First-principles data

Q: What does PBE give for LaY2In3 in P-3m1?
A: The G-modulus is 21 GPa and the modulus of elasticity is 55 GPa.

Q: What does r2SCAN+rVV10 give for Rb₃VO(CO₃)(O₂)₂ in Cm, no. 8?
A: The G-modulus is 13 GPa and the modulus of elasticity is 34 GPa.

Q: What does r²SCAN give for NbFeP in Pnma, no. 62?
A: The G-modulus is 150.3 GPa and the modulus of elasticity is 379 GPa.

Q: What does PBE give for SrRh₆As₄ in P6̄m2, no. 187?
A: The G-modulus is 61 GPa and the modulus of elasticity is 163 GPa.

Task: estimate the r2SCAN+U result for NiMnAl₂O₆ in R3̄, no. 148.
Answer: G-modulus 129.8 GPa and modulus of elasticity 327 GPa

Q: What does r²SCAN give for TaRu₃ in Fm3̄m, no. 225?
A: The G-modulus is 88 GPa and the modulus of elasticity is 235 GPa.

Task: estimate the r²SCAN result for ZrBeB in P6̄m2, no. 187.
Answer: G-modulus 161 GPa and modulus of elasticity 371 GPa

Task: estimate the PBE result for Ni₉Ga in P4/m, no. 83 (spin polarisation off).
Answer: G-modulus 76 GPa and modulus of elasticity 202 GPa